Computed values

Compound, System, Functional, Remark, Activation energy for molecular desorption from the Arrhenius equation at 250 °C [eV], Base-10 logarithm of the Arrhenius A factor for non-dissociative desorption in s⁻¹ at 250 °C, Base-10 logarithm of the rate constant for desorption of the intact molecule in s⁻¹ at 150 °C, Base-10 logarithm of the rate constant for desorption of the intact molecule in s⁻¹ at 250 °C, Base-10 logarithm of the rate constant for desorption of the intact molecule in s⁻¹ at 350 °C
amorphous SiO₂ with 4.1×10¹⁴ OH/cm², "trichloro(cyclopentadienyl)hafnium adsorbed on a full inhibitor layer of acetic acid (bound by AcOH + OH* → C2H3O2* + H2O; 3.4 per nm²), less one molecule per cell,, cell footprint 1.45 nm²", transition-state theory on r2SCAN+rVV10, not checked against measurements; one patch of a glass that a learned potential made; the slab has a lower form; with estimated vibrations, 0.90, 17.8, 7.1, 9.2, 10.6